First-principles data

Compound & Symmetry & Case & Functional & Remark & Result \\
\hline
IrCu$_2$Al$_6$ & P2/m, no. 10 & at 12 GPa & DFT-r2SCAN & - & electronic DOS in a window of about ±0.2 eV centered on the Fermi energy 0.285 states/eV per atom \\
WC-type NbN & - & -1.6% biaxial strain in the (10-10) plane & DFT-PBE & - & electronic DOS in a window of about ±0.2 eV centered on the Fermi energy 0.119 states/eV per atom; strain energy per atom 12.94 meV/atom; mean in-plane stress (negative in compression) -11.93 GPa \\
In$_3$Ga$_2$Sb$_5$ & R3m, no. 160 & -3% biaxial strain in the (0001) plane, other dimensions held & DFT (LDA) & - & electronic DOS in a window of about ±0.2 eV centered on the Fermi energy 0.025 states/eV per atom; strain energy per atom 22.27 meV/atom; mean in-plane stress (negative in compression) -4.074 GPa \\
ZrTi$_2$N$_3$ & Immm, no. 71 & - & PW91 & - & electronic DOS in a window of about ±0.2 eV centered on the Fermi energy 0.427 states/eV per atom \\
SrRu2HfO6 & R32 & on the lattice of SrAl2HfO6 & DFT (LDA) & - & electronic DOS in a window of about ±0.2 eV centered on the Fermi energy 0.743 states/eV per atom; largest local magnetic moment (spin contribution) 0.000 μ_B \\
ThCr2Si2-type SrPd$_2$Sb$_2$ & I4/mmm, no. 139 & +0.75% biaxial strain in the (001) plane & DFT-PBE & - & electronic DOS in a window of about ±0.2 eV centered on the Fermi energy 0.396 states/eV per atom; strain energy per atom 0.853 meV/atom; mean in-plane stress (negative in compression) 0.668 GPa \\
hcp Au & - & +1.8% shear strain between [1-100] and [0001] & DFT-PBEsol & - & electronic DOS in a window of about ±0.2 eV centered on the Fermi energy 0.314 states/eV per atom; Fermi-surface average of v$_F$ 12.60 10⁵ m/s \\
ZnHg$_3$SeTe$_3$ & P4/mmm, no. 123 & - & DFT-PBE & doubtful & electronic DOS in a window of about ±0.2 eV centered on the Fermi energy 0.482 states/eV per atom \\
WHfSe2Te2 & P-6m2 & +2% uniaxial strain along [11-20] & r2SCAN+rVV10 & - & electronic DOS in a window of about ±0.2 eV centered on the Fermi energy 0.262 states/eV per atom \\
Ni$_6$TaGeSi & P-6, no. 174 & on the lattice of Pt6TaGeSi & DFT-r2SCAN & - & electronic DOS in a window of about ±0.2 eV centered on the Fermi energy 0.466 states/eV per atom \\
Heusler TiRu$_2$Al & - & - & DFT-r2SCAN & - & electronic DOS in a window of about ±0.2 eV centered on the Fermi energy 0.855 states/eV per atom; Fermi-surface average of v$_F$ 3.417 10⁵ m/s; VRH shear modulus G 100.9 GPa; Young's modulus E in the Hill approximation 263.4 GPa; elastic tensor component C$_{11}$ 364.4 GPa; elastic tensor component C$_{12}$ 156.9 GPa \\
TaMo2 & Fmmm & - & DFT-PBE & - & electronic DOS in a window of about ±0.2 eV centered on the Fermi energy 0.534 states/eV per atom; Fermi-surface average of v$_F$ 7.290 10⁵ m/s; VRH shear modulus G 98.98 GPa; Young's modulus E in the Hill approximation 261.0 GPa; intraband plasma frequency ω$_p$ (isotropic average) 7.449 eV; orientation-averaged ρλ product 7.583 10⁻¹⁶ Ω m² \\
Ti$_2$Nb$_3$Mo$_3$ & Pmm2, no. 25 & - & DFT-r2SCAN & - & electronic DOS in a window of about ±0.2 eV centered on the Fermi energy 1.179 states/eV per atom \\
hcp Mg & P6$_3$/mmc, no. 194 & - & DFT-r2SCAN & - & electronic DOS in a window of about ±0.2 eV centered on the Fermi energy 0.386 states/eV per atom; intraband plasma frequency ω$_p$ (isotropic average) 7.405 eV; Drude ħω_p (ab-plane component) 7.187 eV; unscreened plasma frequency along c 7.823 eV; orientation-averaged ρλ product 10.46 10⁻¹⁶ Ω m²; in-plane ρ$_0$ × λ (⊥ c) 10.90 10⁻¹⁶ Ω m² \\
NaCl-type HfC & - & -2% biaxial strain in the (001) plane & DFT-PBEsol & - & electronic DOS in a window of about ±0.2 eV centered on the Fermi energy 0.145 states/eV per atom; strain energy per atom 20.03 meV/atom; mean in-plane stress (negative in compression) -13.75 GPa \\
NiCuAl2 & R3m & - & DFT-PBEsol & - & electronic DOS in a window of about ±0.2 eV centered on the Fermi energy 0.465 states/eV per atom \\